r2SCAN+rVV10 gives Sn2PO4 (C2) a minimum phosphorus–oxygen bond distance d_min of 1.54 Å and a minimum tin–oxygen bond distance d_min of 2.13 Å.
r²SCAN predicts that orthorhombic barium yttrium copper oxide (Ba₆Y₃Cu₉O₂₀) (No. 47) has a minimum copper–oxygen bond distance d_min of 1.77 Å, a minimum yttrium–oxygen bond distance d_min of 2.39 Å and a minimum barium–oxygen bond distance d_min of 2.70 Å.
r²SCAN predicts that rhombohedral Ni₂RuPtAl₄ intermetallic (No. 166) has a minimum nickel–aluminum bond distance d_min of 2.50 Å, a minimum ruthenium–aluminum bond distance d_min of 2.53 Å and a minimum platinum–aluminum bond distance d_min of 2.57 Å.
r2SCAN+rVV10 predicts that rhombohedral potassium palladium selenide (KPd₂Se₃) (No. 166) has a minimum palladium–selenium bond distance d_min of 2.45 Å and a minimum potassium–palladium bond distance d_min of 3.31 Å.
r²SCAN predicts that hexagonal Y₅AuSn₃ intermetallic (No. 193) has a minimum yttrium–gold bond distance d_min of 2.94 Å and a minimum yttrium–tin bond distance d_min of 3.15 Å.
r²SCAN predicts that tetragonal ScZrZn₂ intermetallic (No. 123) has a minimum scandium–zinc bond distance d_min of 2.85 Å and a minimum zirconium–zinc bond distance d_min of 2.91 Å.
r²SCAN gives tetragonal NbGa₂Al intermetallic (No. 119) a minimum gallium–aluminum bond distance d_min of 2.68 Å and a minimum niobium–gallium bond distance d_min of 2.68 Å.
r²SCAN predicts that rhombohedral potassium indium gallium fluoride (K₂InGaF₆) (No. 148) has a minimum gallium–fluorine bond distance d_min of 1.90 Å, a minimum indium–fluorine bond distance d_min of 2.64 Å and a minimum potassium–fluorine bond distance d_min of 2.65 Å.
r²SCAN predicts that Sc3MgHf (P21/m) has a minimum scandium–hafnium bond distance d_min of 3.12 Å and a minimum scandium–magnesium bond distance d_min of 3.18 Å.
r2SCAN+rVV10 gives CsKSn2Bi2 (P3m1) a minimum tin–bismuth bond distance d_min of 2.99 Å, a minimum potassium–bismuth bond distance d_min of 3.59 Å and a minimum cesium–bismuth bond distance d_min of 3.84 Å.
r²SCAN gives trigonal Ca₂In₆Sn intermetallic (No. 164) a minimum indium–tin bond distance d_min of 2.99 Å and a minimum calcium–indium bond distance d_min of 3.50 Å.
r²SCAN gives cubic HfPdPtAl intermetallic (No. 216) a minimum hafnium–palladium bond distance d_min of 2.77 Å, a minimum hafnium–platinum bond distance d_min of 2.77 Å and a minimum palladium–aluminum bond distance d_min of 2.77 Å.